{"compound": "IrSbTe", "space_group": "P213", "system": "+2% biaxial strain in the (111) plane", "method": "HSE", "volume [Å³/atom]": 22.4}
{"compound": "Ga₂BNP₂", "space_group": "Cm", "method": "SevenNet-l3i5 (machine-learned potential)", "volume [Å³/atom]": 14.2}
{"compound": "IrNiCu₂Ag₃", "space_group": "Cm", "method": "HSE", "volume [Å³/atom]": 14.4}
{"compound": "SiCl₄", "space_group": "I4̄3m", "system": "at 1.5 GPa", "method": "r2SCAN+rVV10", "volume [Å³/atom]": 27.4}